CdPd2Sm2 [P4/mbm, #127]; r²SCAN; samarium 5d occupation number per atom: 2.2; centre of gravity of the occupied Sm 5d states with respect to the Fermi energy: -2.26 eV; palladium 4d occupation number per atom: 9.3; centre of gravity of the occupied Pd 4d states with respect to the Fermi energy: -3.36 eV; cadmium 4d occupation number per atom: 9.9; centre of gravity of the occupied Cd 4d states with respect to the Fermi energy: -8.85 eV
Cr3B7O13Br [F-43c]; r²SCAN+U; bromine 4p occupation number per atom: 5.6; centre of gravity of the occupied Br 4p states with respect to the top of the valence band: -2.98 eV
Sc3IrGa5 [P-62m]; r²SCAN; scandium 3d occupation number per atom: 1.8; centre of gravity of the occupied Sc 3d states with respect to the Fermi energy: -1.85 eV; iridium 5d occupation number per atom: 8.1; centre of gravity of the occupied Ir 5d states with respect to the Fermi energy: -2.72 eV; gallium 4s occupation number per atom: 1.0; centre of gravity of the occupied Ga 4s states with respect to the Fermi energy: -6.90 eV
LaO6Pb2Sb [R-3, #148]; r²SCAN; oxygen 2p occupation number per atom: 4.9; centre of gravity of the occupied O 2p states with respect to the top of the valence band: -2.05 eV
IrNi2Rh2 [R-3m, #166]; r²SCAN; nickel 3d occupation number per atom: 8.7; centre of gravity of the occupied Ni 3d states with respect to the Fermi energy: -2.20 eV; rhodium 4d occupation number per atom: 8.2; centre of gravity of the occupied Rh 4d states with respect to the Fermi energy: -3.18 eV; iridium 5d occupation number per atom: 7.8; centre of gravity of the occupied Ir 5d states with respect to the Fermi energy: -3.93 eV
Mg3Sc5 [P4/mmm, #123]; r²SCAN; scandium 3d occupation number per atom: 2.0; centre of gravity of the occupied Sc 3d states with respect to the Fermi energy: -0.91 eV
Au2La6NO [P21/c, #14]; r²SCAN+rVV10; lanthanum 5d occupation number per atom: 2.0; centre of gravity of the occupied La 5d states with respect to the Fermi energy: -1.96 eV; lanthanum 4f occupation number per atom: 0.2; centre of gravity of the occupied La 4f states with respect to the Fermi energy: -2.39 eV; gold 5d occupation number per atom: 9.4; centre of gravity of the occupied Au 5d states with respect to the Fermi energy: -4.99 eV
BiGaPt2Ti2 [I-42d, #122]; r²SCAN; titanium 3d occupation number per atom: 2.8; centre of gravity of the occupied Ti 3d states with respect to the top of the valence band: -1.75 eV; platinum 5d occupation number per atom: 8.9; centre of gravity of the occupied Pt 5d states with respect to the top of the valence band: -3.98 eV; gallium 4s occupation number per atom: 1.3; centre of gravity of the occupied Ga 4s states with respect to the top of the valence band: -6.45 eV
CuLa3S7Sn [P63, #173]; r²SCAN; lanthanum 5d occupation number per atom: 1.7; lanthanum 4f occupation number per atom: 0.2; centre of gravity of the occupied La 4f states with respect to the top of the valence band: -1.57 eV; copper 3d occupation number per atom: 9.7; centre of gravity of the occupied Cu 3d states with respect to the top of the valence band: -1.49 eV; tin 5s occupation number per atom: 1.1
C14H14Cl2CuN2 [P-1, #2]; r²SCAN+rVV10; nitrogen 2p occupation number per atom: 3.5; centre of gravity of the occupied N 2p states with respect to the top of the valence band: -5.18 eV; hydrogen 1s occupation number per atom: 0.7; centre of gravity of the occupied H 1s states with respect to the top of the valence band: -5.43 eV; copper 3d occupation number per atom: 9.3; centre of gravity of the occupied Cu 3d states with respect to the top of the valence band: -2.26 eV
fibrous red P; r²SCAN+rVV10; phosphorus 3p occupation number per atom: 3.3; centre of gravity of the occupied P 3p states with respect to the top of the valence band: -3.73 eV
RhTi6Zn5 [Immm, #71]; r²SCAN; titanium 3d occupation number per atom: 3.1; centre of gravity of the occupied Ti 3d states with respect to the Fermi energy: -1.76 eV; rhodium 4d occupation number per atom: 8.3; centre of gravity of the occupied Rh 4d states with respect to the Fermi energy: -3.44 eV; zinc 3d occupation number per atom: 9.9; centre of gravity of the occupied Zn 3d states with respect to the Fermi energy: -7.56 eV
GaIn5Sc6 [Cmmm, #65]; r²SCAN; gallium 4s occupation number per atom: 1.2; centre of gravity of the occupied Ga 4s states with respect to the Fermi energy: -6.36 eV; gallium 4p occupation number per atom: 2.5; centre of gravity of the occupied Ga 4p states with respect to the Fermi energy: -2.44 eV
CoLa5Si2 [Pbam, #55]; r²SCAN; silicon 3p occupation number per atom: 3.0; centre of gravity of the occupied Si 3p states with respect to the Fermi energy: -1.57 eV
BiPaTe4 [P2/m, #10]; r²SCAN+rVV10; bismuth 6s occupation number per atom: 2.0; centre of gravity of the occupied Bi 6s states with respect to the top of the valence band: -10.34 eV; bismuth 6p occupation number per atom: 2.5; protactinium 6d occupation number per atom: 2.9; protactinium 5f occupation number per atom: 1.7; centre of gravity of the occupied Pa 5f states with respect to the top of the valence band: -0.85 eV
C13H11Cl2NO4 [P-1, #2]; r²SCAN+rVV10; nitrogen 2p occupation number per atom: 3.5; centre of gravity of the occupied N 2p states with respect to the top of the valence band: -7.26 eV; chlorine 3p occupation number per atom: 5.1; centre of gravity of the occupied Cl 3p states with respect to the top of the valence band: -3.62 eV
Co5Ga4Mg [P4/mmm, #123]; r²SCAN; cobalt 3d occupation number per atom: 8.0; centre of gravity of the occupied Co 3d states with respect to the Fermi energy: -1.78 eV; gallium 4s occupation number per atom: 1.1; centre of gravity of the occupied Ga 4s states with respect to the Fermi energy: -7.61 eV; gallium 4p occupation number per atom: 2.4; centre of gravity of the occupied Ga 4p states with respect to the Fermi energy: -4.42 eV
Cd2GeBr6 [P-31m]; r²SCAN+rVV10; cadmium 4d occupation number per atom: 10; centre of gravity of the occupied Cd 4d states with respect to the top of the valence band: -8.00 eV; germanium 4s occupation number per atom: 2.0; centre of gravity of the occupied Ge 4s states with respect to the top of the valence band: -6.15 eV; germanium 4p occupation number per atom: 1.7; bromine 4p occupation number per atom: 5.5
Cu11Al9 [P2/m]; r²SCAN; copper 3d occupation number per atom: 9.7; centre of gravity of the occupied Cu 3d states with respect to the Fermi energy: -3.97 eV; aluminum 3p occupation number per atom: 2.5; centre of gravity of the occupied Al 3p states with respect to the Fermi energy: -3.94 eV
BaIn2Ni2 [P4/nmm, #129]; r²SCAN; indium 5p occupation number per atom: 2.4; centre of gravity of the occupied In 5p states with respect to the Fermi energy: -2.33 eV
Cd2O7Rb2Si2 [P-31m, #162]; r²SCAN; oxygen 2p occupation number per atom: 5.3; centre of gravity of the occupied O 2p states with respect to the top of the valence band: -2.36 eV
HfRhIrAl [F-43m]; r²SCAN; aluminum 3p occupation number per atom: 2.2; centre of gravity of the occupied Al 3p states with respect to the Fermi energy: -4.36 eV
Lu2O11Te4 [C2/c, #15]; r²SCAN; lutetium 5d occupation number per atom: 1.1; centre of gravity of the occupied Lu 5d states with respect to the top of the valence band: -3.46 eV; lutetium 4f occupation number per atom: 14; centre of gravity of the occupied Lu 4f states with respect to the top of the valence band: -2.19 eV; tellurium 5s occupation number per atom: 1.3; centre of gravity of the occupied Te 5s states with respect to the top of the valence band: -8.17 eV
C14H15NO3 [P21, #4]; r²SCAN+rVV10; carbon 2p occupation number per atom: 2.7; centre of gravity of the occupied C 2p states with respect to the top of the valence band: -4.59 eV; hydrogen 1s occupation number per atom: 0.7; centre of gravity of the occupied H 1s states with respect to the top of the valence band: -5.09 eV; oxygen 2p occupation number per atom: 4.4; centre of gravity of the occupied O 2p states with respect to the top of the valence band: -3.58 eV
Mg2In4Ga [P1]; r²SCAN; gallium 4p occupation number per atom: 2.0; centre of gravity of the occupied Ga 4p states with respect to the Fermi energy: -3.56 eV
Al4Sr5 [C2/m, #12]; r²SCAN; aluminum 3p occupation number per atom: 3.0; centre of gravity of the occupied Al 3p states with respect to the Fermi energy: -1.24 eV
Rb2SrU2S7 [I4/mmm]; r²SCAN+rVV10; rubidium 4p occupation number per atom: 6.0; centre of gravity of the occupied Rb 4p states with respect to the top of the valence band: -10.19 eV; uranium 6d occupation number per atom: 2.8; uranium 5f occupation number per atom: 2.9; centre of gravity of the occupied U 5f states with respect to the top of the valence band: -0.97 eV; sulfur 3p occupation number per atom: 4.6
Cu6RhZn [P-6m2, #187]; r²SCAN; rhodium 4d occupation number per atom: 8.7; centre of gravity of the occupied Rh 4d states with respect to the Fermi energy: -2.24 eV; copper 3d occupation number per atom: 9.8; centre of gravity of the occupied Cu 3d states with respect to the Fermi energy: -2.92 eV; zinc 3d occupation number per atom: 10; centre of gravity of the occupied Zn 3d states with respect to the Fermi energy: -7.64 eV
Al2InIr3 [P4/mmm, #123]; r²SCAN; iridium 5d occupation number per atom: 8.2; centre of gravity of the occupied Ir 5d states with respect to the Fermi energy: -3.22 eV; indium 5s occupation number per atom: 0.9; centre of gravity of the occupied In 5s states with respect to the Fermi energy: -7.40 eV; indium 5p occupation number per atom: 2.1; centre of gravity of the occupied In 5p states with respect to the Fermi energy: -4.71 eV
Ge2Ir3SiTi3 [P-62m, #189]; r²SCAN; germanium 4p occupation number per atom: 3.2; centre of gravity of the occupied Ge 4p states with respect to the Fermi energy: -4.15 eV; silicon 3p occupation number per atom: 3.0; centre of gravity of the occupied Si 3p states with respect to the Fermi energy: -4.91 eV
GaLaNiRhSb [P4/nmm, #129]; r²SCAN; antimony 5s occupation number per atom: 1.5; centre of gravity of the occupied Sb 5s states with respect to the Fermi energy: -10.01 eV; antimony 5p occupation number per atom: 3.5; centre of gravity of the occupied Sb 5p states with respect to the Fermi energy: -3.53 eV
Br4InNp [C2/c, #15]; r²SCAN+U; indium 5s occupation number per atom: 1.9; centre of gravity of the occupied In 5s states with respect to the top of the valence band: -2.30 eV; indium 5p occupation number per atom: 0.8; neptunium 6d occupation number per atom: 1.7; neptunium 5f occupation number per atom: 4.2; centre of gravity of the occupied Np 5f states with respect to the top of the valence band: -0.44 eV